- gaseous Ir(OMe), name: methoxoiridium: r²SCAN-D4//ωB97X-D3(BJ) (remark: not checked against measurements; a ground state's spin is unsure; not a one-electron transition, so may not be a spectrum's first strong band) anion vertical electron detachment energy (VEDE) 1.39 eV
- gaseous RhCp(py), name: (cyclopentadienyl)(pyridine)rhodium: ωB97M-V//ωB97X-D3(BJ) (remark: not checked against measurements; spin-contaminated; lacks the spin-orbit correction) vertical electron detachment energy of the rearranged anion 1.78 eV
- gaseous RuCl2(OH), name: dichloro(hydroxo)ruthenium: r²SCAN-D4//ωB97X-D3(BJ) (remark: not checked against measurements) anion vertical electron detachment energy (VEDE) 3.24 eV
- gaseous Mn(MeCp)(CO)2, name: dicarbonyl(methylcyclopentadienyl)manganese: r²SCAN-D4//ωB97X-D3(BJ) (remark: not checked against measurements) anion vertical electron detachment energy (VEDE) 1.73 eV
- gaseous HfH(NMe2), name: (dimethylamido)hydridohafnium: CCSD(T)//ωB97X-D3(BJ) (remark: not checked against measurements; spin-contaminated) anion vertical electron detachment energy (VEDE) 0.31 eV
- gaseous VCl3I, name: trichloroiodovanadium: B2GP-PLYP-D3(BJ)//ωB97X-D3(BJ) (remark: not checked against measurements; spin-contaminated; probably a little low, as the bonds to iodine come out too short) anion vertical electron detachment energy (VEDE) 4.01 eV
- gaseous Au(CO), name: carbonylgold: ωB97M-V//ωB97X-D3(BJ) (remark: not checked against measurements; unsure, as CCSD(T) disagrees) anion vertical electron detachment energy (VEDE) 1.89 eV
- gaseous RuCl4, name: ruthenium tetrachloride: PBE0-D3(BJ)//ωB97X-D3(BJ) (remark: not checked against measurements) anion vertical electron detachment energy (VEDE) 4.58 eV